Calculated properties

Within r²SCAN+rVV10, the reaction O-H* + O-VOCl2* → (O)2VOCl* + HCl (later ligand exchange; following O-H* + VOCl3 → O-VOCl2* + HCl; the grafted V is bonded to one O of the surface) on a-SiO2 with 4.1 OH/nm² (cell cross-section 1.45 nm² parallel to the surface) (remark: one patch of a glass that a learned potential made) is found to have a V-O bond length of the newly formed bond in the product of 1.78 Å.